Simulation summary

## unimolecular decomposition of WFCl2(g) to WCl2(g) and F(g)
B2GP-PLYP-D3(BJ)//ωB97X-D3(BJ) results
remark: not checked against measurements; a ground state's spin is unsure
bond dissociation energy at 0 K: 5.75 eV

## gas-phase dissociation SiCl2(OiPr) → SiCl(OiPr) + Cl
PBE0-D3(BJ)//ωB97X-D3(BJ) results
remark: not checked against measurements
bond dissociation energy at 0 K: 2.86 eV

## gas-phase dissociation c-C4H7F → C4H6F (SMILES F[C]1CCC1) + H, parent molecule: fluorocyclobutane
PBE0-D3(BJ)//ωB97X-D3(BJ) results
remark: not checked against measurements
bond dissociation energy at 0 K: 4.02 eV

## Ti(OH)3 → Ti(OH)2 + OH (gas phase)
B2GP-PLYP-D3(BJ)//ωB97X-D3(BJ) results
remark: not checked against measurements
bond dissociation energy at 0 K: 5.06 eV

## gas-phase dissociation SnMe2(SiH3) → SnMe2 + SiH3
B2GP-PLYP-D3(BJ)//ωB97X-D3(BJ) results
remark: not checked against measurements
bond dissociation energy at 0 K: 1.62 eV

## Hf(SiH3)Cl3 → HfCl3 + SiH3 (gas phase)
B2GP-PLYP-D3(BJ)//ωB97X-D3(BJ) results
remark: not checked against measurements
bond dissociation energy at 0 K: 2.71 eV

## TiCl3(NC4H8) → TiCl3 + NC4H8 (gas phase), ligand: pyrrolidino
PBE0-D3(BJ)//ωB97X-D3(BJ) results
remark: not checked against measurements
bond dissociation energy at 0 K: 2.99 eV

## RhH(PF3) → RhH + PF3 (gas phase)
ωB97M-V//ωB97X-D3(BJ) results
remark: not checked against measurements
bond dissociation energy at 0 K: 1.91 eV

## gas-phase dissociation GeCl3(acac) → GeCl3 + acac, acac: acetylacetonato
B2GP-PLYP-D3(BJ)//ωB97X-D3(BJ) results
remark: not checked against measurements
bond dissociation energy at 0 K: 3.15 eV

## gas-phase dissociation GeH2(tBu) → GeH(tBu) + H
CCSD(T)//ωB97X-D3(BJ) results
remark: not checked against measurements
bond dissociation energy at 0 K: 2.43 eV

## unimolecular decomposition of RuO2Br(g) to RuOBr(g) and O(g)
CCSD(T)//ωB97X-D3(BJ) results
remark: not checked against measurements; some of this molecule's thresholds have a large triples correction; a ground state's spin is unsure
bond dissociation energy at 0 K: 5.25 eV

## unimolecular decomposition of SeO2Br(g) to SeOBr(g) and O(g)
PBE0-D3(BJ)//ωB97X-D3(BJ) results
remark: not checked against measurements
bond dissociation energy at 0 K: 2.43 eV

## the gas-phase dissociation Zn(nBu) → Zn + nBu
ωB97M-V//ωB97X-D3(BJ) results
remark: not checked against measurements
bond dissociation energy at 0 K: 0.44 eV

## gas-phase dissociation nPrNH2 → CH3CH2CHNH2 + H, parent molecule: propylamine
CCSD(T)//ωB97X-D3(BJ) results
remark: not checked against measurements
bond dissociation energy at 0 K: 3.90 eV

## unimolecular decomposition of C2F3Cl(g) to CFClCF(g) and F(g), parent molecule: chlorotrifluoroethylene
PBE0-D3(BJ)//ωB97X-D3(BJ) results
remark: not checked against measurements
bond dissociation energy at 0 K: 5.34 eV

## unimolecular decomposition of GeHF2Cl(g) to GeF2Cl(g) and H(g)
B2GP-PLYP-D3(BJ)//ωB97X-D3(BJ) results
remark: not checked against measurements
bond dissociation energy at 0 K: 3.46 eV

## the gas-phase dissociation AlH(NHtBu) → Al(NHtBu) + H
B2GP-PLYP-D3(BJ)//ωB97X-D3(BJ) results
remark: not checked against measurements
bond dissociation energy at 0 K: 1.75 eV

## gas-phase dissociation InCpCl2 → InCpCl + Cl
r2SCAN-D4//ωB97X-D3(BJ) results
remark: not checked against measurements
bond dissociation energy at 0 K: 3.59 eV

## gas-phase dissociation n-C4F9 → CF3CF2CF2CF + F, parent molecule: nonafluorobutyl radical
B2GP-PLYP-D3(BJ)//ωB97X-D3(BJ) results
remark: not checked against measurements
bond dissociation energy at 0 K: 4.78 eV

## Y(NH2)2 → Y(NH2) + NH2 (gas phase)
B2GP-PLYP-D3(BJ)//ωB97X-D3(BJ) results
remark: not checked against measurements
bond dissociation energy at 0 K: 3.64 eV

## gas-phase dissociation AlBr3(NHMe2) → AlBr3 + HNMe2
PBE0-D3(BJ)//ωB97X-D3(BJ) results
remark: not checked against measurements
bond dissociation energy at 0 K: 1.83 eV

## unimolecular decomposition of MoHCl3(g) to MoCl3(g) and H(g)
B2GP-PLYP-D3(BJ)//ωB97X-D3(BJ) results
remark: not checked against measurements
bond dissociation energy at 0 K: 2.38 eV

## unimolecular decomposition of RhI(CO)3(g) to Rh(CO)3(g) and I(g)
B2GP-PLYP-D3(BJ)//ωB97X-D3(BJ) results
remark: not checked against measurements
bond dissociation energy at 0 K: 2.75 eV

## gas-phase dissociation Al(EtCp)Me2 → Al(EtCp)Me + CH3
r2SCAN-D4//ωB97X-D3(BJ) results
remark: not checked against measurements
bond dissociation energy at 0 K: 3.02 eV

## HfCl4(CO) → HfCl4 + CO (gas phase)
PBE0-D3(BJ)//ωB97X-D3(BJ) results
remark: not checked against measurements
bond dissociation energy at 0 K: 0.28 eV

## gas-phase dissociation W(iPr)F5 → WF5 + iPr
B2GP-PLYP-D3(BJ)//ωB97X-D3(BJ) results
remark: not checked against measurements
bond dissociation energy at 0 K: 1.94 eV

## gas-phase dissociation MoCp(OMe) → MoCp + OCH3
PBE0-D3(BJ)//ωB97X-D3(BJ) results
remark: not checked against measurements
bond dissociation energy at 0 K: 4.73 eV

## gas-phase dissociation AsCl2(NHtBu) → AsCl(NHtBu) + Cl
ωB97M-V//ωB97X-D3(BJ) results
remark: not checked against measurements
bond dissociation energy at 0 K: 3.33 eV

## gas-phase dissociation AlH(SiMe3) → AlH + SiMe3
CCSD(T)//ωB97X-D3(BJ) results
remark: not checked against measurements
bond dissociation energy at 0 K: 1.50 eV

## unimolecular decomposition of MoOF(g) to MoF(g) and O(g)
PBE0-D3(BJ)//ωB97X-D3(BJ) results
remark: not checked against measurements
bond dissociation energy at 0 K: 6.23 eV

## the gas-phase dissociation BH2(NH2) → BH(NH2) + H
ωB97M-V//ωB97X-D3(BJ) results
remark: not checked against measurements
bond dissociation energy at 0 K: 4.56 eV

## unimolecular decomposition of CH2FCHF2(g) to CH2FCHF(g) and F(g), parent molecule: 1,1,2-trifluoroethane
PBE0-D3(BJ)//ωB97X-D3(BJ) results
remark: not checked against measurements
bond dissociation energy at 0 K: 4.90 eV